Calculations on an ordered monolayer of the thiol C8H18S (R-SH → RS* + H*, R = octyl, H* on a surface anion) on bare (10-10) surface of GaN (4.06 molecules per nm², 2 per cell) with rev-vdW-DF2 (remark: this kind of calculation missed its lab check; such changes were mostly too negative) yield a change in work function on coating (the step in the vacuum level, with no band bending) of -0.88 eV.
With r2SCAN+rVV10 on rev-vdW-DF2 geometries, we obtain for an ordered monolayer of the thiol C10H5F17S (R-SH → RS* + H*, R = 1H,1H,2H,2H-perfluorodecyl, H* on a surface anion) on bare wurtzite ZnO(10-10) (1.99 molecules per nm², 1 per cell) (remark: this kind of calculation missed its lab check; such changes were mostly too negative) a change in work function on coating (the step in the vacuum level, with no band bending) of -0.26 eV.
Calculations on an ordered monolayer of the silanetriol C6H8O3Si (O-H* + R-Si(OH)3 → O-Si(OH)2R* + H2O, R = phenyl) on α-quartz SiO<sub>2</sub>(0001) slab with a geminal hydroxyl coverage of 9.7 OH/nm² (4.87 molecules per nm², 2 per cell) with r2SCAN+rVV10 on rev-vdW-DF2 geometries (remark: this kind of calculation missed its lab check; such changes were mostly too negative; the silanes aren't cross-linked; includes a rearrangement of the surface) yield a change in work function on coating (the step in the vacuum level, with no band bending) of -1.86 eV.
With optB88-vdW on rev-vdW-DF2 geometries, we obtain for an ordered monolayer of the amine C8H19N (R-NH2 → RNH2*, R = octyl) on bare W(110) surface (3.54 molecules per nm², 1 per cell) (remark: this kind of calculation missed its lab check; such changes were mostly too negative; noisy by about 0.05 eV) a change in work function on coating of -2.50 eV.
Calculations on an ordered monolayer of the phosphonic acid C8H19O3P (R-PO(OH)2 → RPO3* + H2, R = octyl) on bare Ru(0001) surface (3.17 molecules per nm², 1 per cell) with optB88-vdW on rev-vdW-DF2 geometries (remark: this kind of calculation missed its lab check; such changes were mostly too negative; noisy by about 0.05 eV) yield a change in work function on coating of -0.92 eV.
With r2SCAN+rVV10 on rev-vdW-DF2 geometries, we obtain for an ordered monolayer of the alkyne C6H10 (R-C≡CH → RCC* + ½ H2, R = butyl) on bare Mo(110) surface (4.77 molecules per nm², 1 per cell) (remark: this kind of calculation missed its lab check; such changes were mostly too negative) a change in work function on coating of -0.92 eV.
With optB88-vdW on rev-vdW-DF2 geometries, we obtain for an ordered monolayer of the carboxylic acid C7H6O2 (R-COOH → RCOO* + H*, R = phenyl, H* on a surface anion) on bare (101)-oriented anatase TiO<sub>2</sub> substrate (5.17 molecules per nm², 2 per cell) (remark: this kind of calculation missed its lab check; such changes were mostly too negative; protons moved, so the layer isn't quite the equation's product) a change in work function on coating (the step in the vacuum level, with no band bending) of -2.14 eV.
With r2SCAN+rVV10 on rev-vdW-DF2 geometries, we obtain for an ordered monolayer of the amine C10H6F17N (R-NH2 → RNH2*, R = 1H,1H,2H,2H-perfluorodecyl) on bare (001) surface of the monoclinic polymorph of HfO<sub>2</sub> (3.79 molecules per nm², 1 per cell) (remark: this kind of calculation missed its lab check; such changes were mostly too negative) a change in work function on coating (the step in the vacuum level, with no band bending) of -1.55 eV.